Simulation summary

fluorinated (-111) facet of m-HfO<sub>2</sub> (θ_F = 18.3 nm⁻²), Al atom (bonded to O and 2 C, and to F of the surface) of intact adsorbed AlMe2(OiPr), coverage 0.76 per nm² by r²SCAN+rVV10 (remark: the surface is metastable, as it has a lower form; a bond of the surface opens) => length of the Al–O bond 1.93 angstrom, shortest Al–C bond length 1.94 angstrom, max. Al-C bond distance 1.95 angstrom, bond length between adsorbate Al and surface F 1.83 angstrom, height h above the top non-H atom of the adsorbate-free slab 1.3 angstrom
F on N's site with added H near the interface of Si3N4 on the polar faces of GaN, 1.2 Å into the GaN from interface 1, the Ga face, (0001), of GaN against Si3N4 by hybrid DFT (HSE06) (remark: one site in one model; includes a wider rearrangement of the stack; its rebonding leaves an atom further out short of a bond; not checked against measurements) => energy released on binding a free H atom, with the defect in charge state 0 both before and after 0.72 eV
(101) surface of α-cristobalite SiO<sub>2</sub> with 4.9 Q³ silanols per nm², reaction Ga-O-H* + GaMe3 → Ga-O-GaMe2* + CH4 (next cycle's ligand exchange; following O-H* + GaMe3 → O-GaMe2* + CH4 and then O-GaMe2* + H2O → O-GaMe(OH)* + CH4 and then O-GaMe(OH)* + H2O → O-Ga(OH)2* + CH4; the grafted Ga is bonded to one O and one OH of the surface), 1.63 nm² cell by r²SCAN+rVV10 (remark: not checked against measurements; the starting surface has a lower form) => adsorption energy E<sub>ads</sub> of the reactant (negative = exothermic) -0.99 eV, ΔE<sub>rxn</sub> (separated reactants → separated products) -1.28 eV, energy of reaction ΔE<sub>r</sub> at the most favourable site studied (reactants and products both separated) -1.43 eV, E(adsorbed products before desorption) − E(separated reactants) -1.44 eV, desorption energy of the gaseous byproduct 0.16 eV
ordered In<sub>0.5</sub>Al<sub>0.5</sub>P (#115), Ga<sub>In</sub>, with the pure elements as reservoirs by rev-vdW-DF2 with HSE06 band edges (remark: not checked against measurements) => formation energy with the Fermi level at midgap -0.45 eV, equilibrium charge state for a mid-gap Fermi level 0.00 e
a Ge dangling bond (backed by two Ge and one Si) near the interface of SiO2 on relaxed Si0.25Ge0.75(001), 0.5 Å into the Si0.25Ge0.75 from interface 2, total charge 0, reaction: Ge-H + H2O → Ge-OH + H2 by DFT (r2SCAN) (remark: one path at one site in one model; the products have a lower arrangement; not checked against measurements) => final-state energy relative to the isolated neutral passivated site and gas-phase H<sub>2</sub>O 0.75 eV
amorphous InGaZnO_x (In/Ga/Zn molar ratio 4/1/1), O atom (bonded to 2 In, 1 Ga and 1 Zn; 3.35 Å from the defect) at two interstitial H from a split H2 (charge 0; as one H on metal and a hydroxyl; the metals nearest to either H are In at 1.8 Å, In at 2.6 Å, In at 2.6 Å, In at 2.6 Å and In at 2.7 Å) by DFT (r2SCAN) (remark: such values missed their lab check; a learned potential made the glass) => ¹⁷O C_Q 1.79 MHz, electric-field-gradient (EFG) asymmetry η 0.32
oxidative addition RhCl(CO)(g) + PH<sub>3</sub>(g) → RhH(PH<sub>2</sub>)Cl(CO)(g) by transition-state theory with Eckart tunneling on ωB97M-V//ωB97X-D3(BJ) (remark: this method missed its lab check on rates; in ωB97M-V at 300 °C it's limited by collisions, so only an upper bound; needs a change of spin, so may be far slower; another path, which needs no crossing of spins, may set the rate; overstated, as the saddle lies below the reactants; may be far slower at low pressure) => log₁₀ k<sub>∞</sub> at 100 °C (singlet PES, k<sub>∞</sub> in cm³ molec⁻¹ s⁻¹) -9.4, log₁₀ k<sub>∞</sub> at 200 °C (singlet PES, k<sub>∞</sub> in cm³ molec⁻¹ s⁻¹) -9.3, log₁₀ k<sub>∞</sub> at 300 °C (singlet PES, k<sub>∞</sub> in cm³ molec⁻¹ s⁻¹) -9.3, log₁₀ k<sub>∞</sub> at 400 °C (singlet PES, k<sub>∞</sub> in cm³ molec⁻¹ s⁻¹) -9.3
CO<sub>2</sub> on GaN(0001) terminated by a 3:1 mix of OH and H<sub>2</sub>O on the top Ga atoms, coverage 0.95 per nm², intact by r²SCAN+rVV10 (remark: the slab has an unscreened polarization field; the surface is metastable, as it has a lower form; at best metastable, as a reacted form is lower in r2SCAN+rVV10) => min. d(H···O), H-bond with surface O-H as the donor 2.08 angstrom, largest change in carbon-oxygen bond length on adsorption 0.003 angstrom